Pd (Fm-3m) (+1.6% biaxial strain in the (110) plane) was studied in EAM (force field), where its strain energy E_s equals 5.455 meV per atom and its avg. in-plane stress (+ = tension) equals 3.703 GPa.
Within PET-MAD-S 1.6 (machine-learned potential), Al2SnSe (I-42d) (+3% biaxial strain in the (110) plane, other dimensions held) is found to have a strain energy E_s of 17.13 meV per atom and an avg. in-plane stress (+ = tension) of 3.198 GPa.